Calculated properties

* cobalt nickel tungsten phosphide CoNiW$_2$P$_4$ [P$\bar{3}$m1, #164]: PET-OMat-S (machine-learned potential) (remark: without LO-TO splitting) highest zone-center phonon frequency 388 cm⁻¹
* Cd$_2$ZnS$_2$Te [P3m1, #156]: DFT (PBEsol) (remark: without LO-TO splitting) highest zone-center phonon frequency 295 cm⁻¹
* Ca$_4$N$_2$ClI [R$\bar{3}$m, #166]: DFT (PBEsol) (remark: without LO-TO splitting) highest zone-center phonon frequency 484 cm⁻¹
* Hf-Ir-Al compound Hf$_2$IrAl$_3$ [P6$_3$/mmc, #194]: DFT (PBEsol) (remark: without LO-TO splitting) highest zone-center phonon frequency 497 cm⁻¹
* BaIrRh2In4 [R-3m]: PET-OMat-S (machine-learned potential) (remark: without LO-TO splitting) highest zone-center phonon frequency 171 cm⁻¹
* rubidium sodium lanthanum fluoride (Rb2NaLaF6) [I4/m]: DFT (PBEsol) (remark: without LO-TO splitting) highest zone-center phonon frequency 450 cm⁻¹
* zirconium tantalum tungsten carbide ZrTa$_2$WC$_4$ [I$\bar{4}$m2, #119]: PET-MAD-S 1.6 (machine-learned potential) (remark: without LO-TO splitting) highest zone-center phonon frequency 649 cm⁻¹
* Ca-Ag-In compound Ca$_2$AgIn [Fm$\bar{3}$m, #225]: MACE-MPA-0 (machine-learned potential) (remark: without LO-TO splitting) highest zone-center phonon frequency 155 cm⁻¹
* LaNbPO [P4/nmm, #129]: DFT (PBEsol) (remark: without LO-TO splitting) highest zone-center phonon frequency 446 cm⁻¹
* Sc$_5$PSe$_4$ [I4/m, #87]: PET-OMAD-S (machine-learned potential) (remark: without LO-TO splitting) highest zone-center phonon frequency 373 cm⁻¹
* Mg-Ir-Cu compound Mg$_4$IrCu$_2$ [R$\bar{3}$m, #166]: MACE-MPA-0 (machine-learned potential) (remark: without LO-TO splitting) highest zone-center phonon frequency 286 cm⁻¹
* Tl2HgSe2 [Pbam]: DFT (PBEsol) (remark: without LO-TO splitting) highest zone-center phonon frequency 237 cm⁻¹
* Pt4Pd3 [Immm]: EAM (force field) (remark: without LO-TO splitting) highest zone-center phonon frequency 199 cm⁻¹
* Ba2Ag [I4/mmm]: DFT (PBEsol) (remark: without LO-TO splitting) highest zone-center phonon frequency 93 cm⁻¹
* Ba$_4$SbBiO [I4mm, #107]: MACE-MPA-0 (machine-learned potential) (remark: without LO-TO splitting) highest zone-center phonon frequency 231 cm⁻¹
* niobium nickel phosphide NbNi$_4$P$_2$ [P4$_2$/mnm, #136]: MACE-MPA-0 (machine-learned potential) (remark: without LO-TO splitting) highest zone-center phonon frequency 401 cm⁻¹
* CaIrP [I41md]: SevenNet-l3i5 (machine-learned potential) (remark: without LO-TO splitting) highest zone-center phonon frequency 334 cm⁻¹
* LaCu2Zn4 [I4/mmm]: DFT (PBEsol) (remark: without LO-TO splitting) highest zone-center phonon frequency 214 cm⁻¹
* lanthanum indium telluride La$_4$InTe$_3$ [I4/mmm, #139]: MACE-MPA-0 (machine-learned potential) (remark: without LO-TO splitting) highest zone-center phonon frequency 124 cm⁻¹
* Ti3Pt2PdZn2Al [Amm2]: MACE-MPA-0 (machine-learned potential) (remark: without LO-TO splitting) highest zone-center phonon frequency 322 cm⁻¹
* calcium zirconate [R$\bar{3}$, #148]: DFT (PBEsol) (remark: without LO-TO splitting) highest zone-center phonon frequency 645 cm⁻¹
* hafnium indium nitride Hf$_6$InN [R$\bar{3}$, #148]: DFT (PBEsol) (remark: without LO-TO splitting) highest zone-center phonon frequency 546 cm⁻¹
* Cs2Ge3Te5 [C2/m]: PET-OMat-S+D3(BJ) (machine-learned potential) (remark: without LO-TO splitting) highest zone-center phonon frequency 206 cm⁻¹
* Mg-Sc-Ni compound Mg$_3$ScNi$_4$ [P4/mmm, #123]: MACE-MPA-0 (machine-learned potential) (remark: without LO-TO splitting) highest zone-center phonon frequency 302 cm⁻¹